Within r2SCAN on HSE06 geometries, Zn on Si's site next to interstitial Fe in diamond cubic Si (space group Fd-3m) (charge 0, spin 2, about Cs symmetry, nucleus: Si with 4 Si at 2.36 to 2.40 Å and 1 Fe at 2.91 Å, 2.91 Å from the atom with the most spin, mean of 2 alike) (remark: the isotropic part lacks core polarization) is found to have an isotropic ²⁹Si hyperfine coupling a of -6.59 MHz and an axial ²⁹Si hyperfine coupling b (A∥ = a + 2b) of -0.50 MHz.